First-principles data

- α-cristobalite SiO$_{2}$(101) slab bearing 4.9 single silanols (≡Si-OH) per square nanometer of surface, band of the Se-H stretch of SeH bonded to Hf (one mode per cell) at the reacting site after the step O-HfCl3* + H2Se → O-HfCl2(SeH)* + HCl (earlier: HfCl4 binds at O-H and loses Cl as HCl), 1.6 nm² supercell: r2SCAN+rVV10 (remark: not checked against measurements; the product may have lower forms) infrared intensity (per cell, field normal to the surface) 2.4 km/mol